Simulation summary

Formula; Space group; Case; Theory; Remark; Result
IGZO; P2/m, #10; Al(Ga)-V(Ga) complex, cation-ordered cell, M = 0 μB at charge -1, M = 1 μB at charge -2, metastable structure in charge state -1; HISS; one charge is never the lowest (negative U); "mass-weighted displacement ΔQ between the charge states (-1/-2) 5.76 amu^½ Å; largest displacement of an atom between the charge states (-1/-2) 0.97 Å"
decomposition of SiHCl₃* to SiCl₃* + H* over silicon-terminated tetragonal MoSi₂(112) with preadsorbed fluorine (14.5 atoms/nm²); -; lateral cell area: 1.24 nm²; harmonic transition-state theory on rev-vdW-DF2; "this method missed its lab check on clean surfaces' barriers; the layer has a lower arrangement that the search missed; the surface itself rearranges; the layer rearranges into a higher form than its reference, and a lower one may exist; may include a further rebuilding of the surface; may be too fast, as any rise to the separated fragments isn't counted"; log10 of the reaction probability per collision from the gas (300 °C, if the layer doesn't block it) -14.8
isolated Pt adatom on the bare ZrN(100) surface; -; -; r2SCAN+rVV10; the program warned about an electronic state; "distance to the nearest N atom (at the easiest hop's saddle) 2.29 Å; height above the clean surface's outermost atom (at the easiest hop's saddle) 1.94 Å; Bader charge (at the easiest hop's saddle) -0.94 e; magnitude of its Hirshfeld spin moment (at the easiest hop's saddle) 0.34 μB"
reactant complex of the gas-phase oxidative addition Rh(hfac)(CO) + CH3CH2I → Rh(C2H5)(hfac)I(CO); -; "singlet; hfac: hexafluoroacetylacetonate"; PW6B95-D3(BJ)//ωB97X-D3(BJ); not checked against measurements; enthalpy at 298 K relative to the separated reactants -131.3 kJ/mol
gaseous Ni(O)H; -; name: hydridooxonickel; binary-encounter-Bethe (BEB) theory on G0W0 levels//ωB97X-D3(BJ); "not checked against measurements; a ground state's spin is unsure"; "peak total electron-impact ionization cross section 5.42 Å²; electron energy at the peak of the ionization cross section 108 eV"
interstitial Ga near the a-SiO₂/a-InGaZnO₄ interface (model 2); -; 7.0 Å into the amorphous InGaZnO4 from interface 2, bonded to 4 O at charge +3; hybrid DFT (HSE06); "one site in one model; shallow levels aren't counted; includes a wider rearrangement of the stack; the defect moves or rebonds away from this site"; stable charge across the gap of amorphous InGaZnO4 3 e
bond-breaking step SiI₃OCH(CH₃)₂* → CH₃CH(CH₃)O* + SiI₃* on C54-TiSi₂(131) (a < b < c) terminated in Si/Ti; -; -; harmonic transition-state theory on rev-vdW-DF2; "this method missed its lab check on barriers; it probably has a faster way to split"; "log10 of the backward rate constant in s⁻¹ (300 °C, per site at unit coverages) 0.0; log10 of the reaction probability per collision from the gas (300 °C) 0.0"
the reaction Ru(CH2CHCHCH2)(CO)3* → Ru(CH2CHCHCH)(CO)3* + H* on Ru(0001); -; -; harmonic transition-state theory on RPBE//rev-vdW-DF2; a ligand is bound by another atom than usual; "log10 of the forward rate constant in s⁻¹ (200 °C) 10.8; log10 of the forward rate constant in s⁻¹ (300 °C) 11.3; log10 of the forward rate constant in s⁻¹ (400 °C) 11.6; log10 of the backward rate constant in s⁻¹ (300 °C, per site at unit coverages) 7.7"
Ge-H bond cleavage of cluster GeH₂(SiH₃)-H (SiGe model) by HF(aq) with H₃O⁺(aq); -; reactants plus 3 explicit H2O, preformed etchant complex conc. 1 M, direct non-adduct route; PBE0-D3(BJ)/SMD//B3LYP-D4; "this method missed its lab check; ωB97M-V's barriers for Ge and SiGe are far above those from measured etch rates"; "Gibbs energy barrier at 25 °C (largest rise from the reactants or any minimum reached first) 130.8 kJ/mol; log10 of the Eyring rate per bond in s⁻¹ (25 °C, 1 mol/L of preassociated etchant) -10.1"
amorphous In2O3; -; "O atom (neighbours In at 2.07 Å (which has 4 O), In at 2.11 Å (5 O), In at 2.14 Å (5 O); 2.1 Å from the defect) at an O vacancy (charge +2; the missing O was bonded to 4 In; nearest metals In at 2.2 Å, In at 2.6 Å, In at 2.7 Å, In at 2.8 Å and In at 3.6 Å), 1 eV broadening, energy scale calibrated to ZnO's measured peak"; r2SCAN with a full core hole; "not checked against measurements; a learned potential made the glass; includes a lasting rearrangement of the glass"; "peak cross-section of the O K-edge absorption (1st of 4 peaks) 1.27 Mb; peak cross-section of the O K-edge absorption (2nd of 4 peaks) 0.56 Mb; peak cross-section of the O K-edge absorption (3rd of 4 peaks) 0.56 Mb; peak cross-section of the O K-edge absorption (4th of 4 peaks) 0.33 Mb"
uncovered (111) face of CoSi₂ with a terminal silicon–cobalt–silicon trilayer; -; "C atom (bonded to 3 H and In; one of 3 alike) of intact adsorbed InMe3, coverage 0.91 × 10¹⁴ cm⁻²"; r2SCAN ΔSCF on r2SCAN+rVV10 geometries; "not checked against measurements; at best metastable, as a reacted form is lower"; "core-level C 1s binding-energy shift (relative to C bonded to 3 H and In in gaseous InMe3, after adding the adsorbate-free surface's work function) -2.23 eV; initial-state part of the C 1s shift (relative to C bonded to 3 H and In in gaseous InMe3, after adding the adsorbate-free surface's work function) 0.09 eV; final-state (screening) part of the C 1s shift (relative to C bonded to 3 H and In in gaseous InMe3, after adding the adsorbate-free surface's work function) -2.32 eV"
amorphous Ga-Zn oxide (Ga:Zn = 5:1); -; "O atom (bonded to 3 Ga; 2.82 Å from the defect) at an O vacancy holding one H (charge +1; as H on metal; the missing O was bonded to 3 Ga; nearest metals Ga at 1.7 Å, Ga at 1.8 Å, Ga at 2.6 Å, Ga at 3.3 Å and Ga at 3.4 Å)"; LAK on r2SCAN geometries; "such values missed their lab check; a learned potential made the glass; includes a lasting rearrangement of the glass"; quadrupole coupling C_Q of ¹⁷O 6.04 MHz
hydroxylated β-Ga2O3(010), with 5.8 terminal OH and 5.8 bridging OH per nm²; -; etch step *Ga + *OH + HF(g) + HF(g) → *Ga-F + HF(g) + H2O(g) (HF turning OH into H2O, with a second HF as the proton's relay), 1.37 nm² cell; r2SCAN+rVV10; "not checked against measurements; a better way to the gas may need less"; desorption energy of both gaseous products 2.18 eV
ZnSnO₃ glass; -; reaction Sn-O + HF → Sn-F + H-O of one molecule with one Sn-O bond, for one 2.05 Å Sn–O bond chosen for its low-energy transition state, attacked Sn coordinated by 6 O, leaving O by 3 Sn, Sn–O–Sn angles 109° and 144° to that bond; r2SCAN+rVV10; "barely checked against measurements; a learned potential made the glass; probably about 0.2 eV too low, to judge by coupled cluster on molecules; the search is unsure in glasses with a metal; the attacked bond doesn't fully break; the energy may include a settling of the glass"; transition-state energy (relative to the free gas and the empty glass) -0.12 eV
Pd_6 cluster on the clean distorted cubic TaN(100) surface; -; lowest-energy 2D structure, lying flat; DFT-PBEsol; a soft, vacancy-free slab, unlike the real crystal; "shortest Pd-Pd distance within the cluster 2.64 Å; shortest distance to a surface Ta atom 2.57 Å; net Bader charge on the cluster -2.14 e; net Hirshfeld spin moment on the cluster 0.0 μB; adhesion energy against the free cluster frozen in this shape (positive if bound) 13.51 eV"
rutile GeO2; P42/mnm; Hg on Ge's site, charge -1, spin 1/2, about D2h symmetry, nucleus: Hg with 6 O at 2.09 to 2.15 Å, part of the defect and with the most spin; DD-PBE0 on HSE06 geometries; the isotropic part lacks core polarization; "isotropic ¹⁹⁹Hg hyperfine coupling a -1484 MHz; axial ¹⁹⁹Hg hyperfine coupling b (A∥ = a + 2b) -186 MHz"
Ni diffusion along the Σ11 (113)[1-10] symmetric tilt grain boundary in fcc Rh; -; -; DFT (r2SCAN); this method missed its lab check; "activation energy including any defect formation (along [1-10]) 2.46 eV; activation energy including any defect formation (along [33-2]) 3.11 eV; activation energy in the easiest direction minus the bulk's -0.97 eV; activation energy in the easiest direction minus the bulk's, plus the segregation energy -1.06 eV"
fluorinated monoclinic ZrO₂(-111) surface at a F coverage of 18.0 nm⁻²; -; "reaction Zr* + 4 F* + 4 HBr(g) → Zr vacancy + ZrBr4(g) + 4 HF(g) at a top Zr atom (originally bonded to 6 F; already out on the surface, 6.4 Å from its lattice site), rebuilt surface, 1.33 nm² simulation cell"; HSE06-D3(BJ)//r2SCAN+rVV10; "r2SCAN+rVV10 missed its lab check on which materials etch; the surface has many rebuilt forms, and lower ones may exist; the surface is metastable, as it has a lower form"; overall reaction energy per atom removed 2.86 eV
adsorbate-free Ag(111) surface; -; ordered monolayer of the carboxylic acid C12H24O3 (R-COOH → RCOO* + ½ H2, R = 11-hydroxyundecyl), areal density 4.63 nm⁻², 1-molecule supercell; rev-vdW-DF2; "this kind of calculation missed its lab check; such tilts were far too large"; tilt of the tails from the surface normal 38 degrees
β-Si₃N₄(0001) surface with 6.0 NH₂ and 6.0 NH groups per nm²; -; etch step (*N)2(*NH)Si(NH2) + HCl(g) → (*N)2(*NH)SiCl + NH3(g) (HCl replacing NH2), A = 1.50 nm² per surface cell; transition-state theory on ωB97M-V//r2SCAN+rVV10; "r2SCAN+rVV10 missed its lab check on barriers; a higher saddle may lie on the way; the saddle covers only a later part of the step"; "log10 of the rate of crossing the barrier in s⁻¹ (from the gas at 1 Torr, per free site, 250 °C) -6.8; log10 of the rate of crossing the barrier in s⁻¹ (from the gas at 1 Torr, per free site, 600 °C) -3.0; log10 of the rate constant of crossing the barrier in s⁻¹ (from the adsorbed state, 25 °C) -17.3; log10 of the rate constant of crossing the barrier in s⁻¹ (from the adsorbed state, 250 °C) -4.3; log10 of the rate constant of crossing the barrier in s⁻¹ (from the adsorbed state, 600 °C) 2.7"
intermetallic ScAl; Pm-3m, #221; cobalt diffusing by the vacancy mechanism, Sc sublattice, paired with V_Sc, rich limits at the elemental references or the onset of spontaneous vacancy formation, other compounds not considered; RPBE on r2SCAN geometries; "the same calculation in r2SCAN missed its lab check; the whole cell distorts, so it may depend on the cell's size; may not be converged with the cell's size; diffusion in real samples may be far faster"; "activation energy of diffusion with equilibrium vacancies (Sc-rich) 2.22 eV; activation energy of diffusion with equilibrium vacancies (Al-rich) 1.36 eV"
complex formation equilibrium C₂H₃N₃ + [Fe(C₂H₃N₃)(H₂O)₅]²⁺ ⇌ [Fe(C₂H₃N₃)₂(H₂O)₄]²⁺ + H₂O in aqueous medium; -; ligand, in any protonation state: 1,2,4-triazole; ωB97M-V/SMD//B3LYP-D4 with 12 explicit outer waters; "this method missed its lab check; the method's mean absolute error on like measurements is 2.5 log units"; "log10 of the binding constant at 25 °C -0.8; standard Gibbs energy of reaction at 25 °C 4.5 kJ/mol"
gas-phase dissociative electron attachment e⁻ + TeH(OtBu) → TeH⁻ + OtBu; -; -; ωB97M-V//ωB97X-D3(BJ); not checked against measurements; thermochemical threshold energy at 0 K 0.06 eV
amorphous In-Ga-O with In:Ga = 1:2; -; "O atom (bonded to 1 In and 2 Ga; 3.40 Å from the defect) at an O vacancy holding one H (charge -1; as H on metal; the missing O was bonded to 2 In and 1 Ga; nearest metals In at 1.9 Å, In at 1.9 Å, Ga at 1.9 Å, In at 3.3 Å and Ga at 3.5 Å)"; HSE06 on r2SCAN geometries; "such values missed their lab check; a learned potential made the glass; metals trap two of the electrons, and in HSE06 such forms are almost never as stable as charge +1"; quadrupole coupling C_Q of ¹⁷O 5.99 MHz